Within DFT-r2SCAN, rhombohedral Cr5Al2C3 (No. 166) is found to have an atomic volume of 10.8 Å³/atom.

orthorhombic YSc2S4 (No. 63) was studied in DFT-r2SCAN, where its atomic volume equals 20.3 Å³/atom.

triclinic Y6Bi17WO36 (No. 1) was studied in DFT-r2SCAN, where its atomic volume equals 17.2 Å³/atom.

tetragonal Cu16Mg7MnSn8Te32 (No. 121) was studied in r2SCAN+rVV10, where its atomic volume equals 29.4 Å³/atom.

triclinic PbMg8Hg3S12 (No. 1) was studied in r2SCANh, where its atomic volume equals 24.1 Å³/atom.

orthorhombic Cs4Mg3Cl10 (No. 64) was studied in r2SCAN+rVV10, where its atomic volume equals 29.2 Å³/atom.

triclinic ordered AgGa0.9375Al0.0625Se1.5S0.5 (No. 1) was studied in DFT-HSE06, where its atomic volume equals 24.2 Å³/atom.

Within DFT-r2SCAN, monoclinic Y5HfN6 (No. 12) is found to have an atomic volume of 14.0 Å³/atom.

scheelite-type NaTcO4 (No. 88) was studied in r2SCAN+rVV10, where its atomic volume equals 13.2 Å³/atom.

monoclinic Y2MnFeO6 (No. 14) was studied in r2SCAN+U, where its atomic volume equals 11.3 Å³/atom.

triclinic Ba2Zr3ReF20 (No. 1) was studied in DFT-r2SCAN, where its atomic volume equals 15.4 Å³/atom.

Within r2SCAN+rVV10, orthorhombic Ba2CaBi2 (No. 36) is found to have an atomic volume of 43.4 Å³/atom.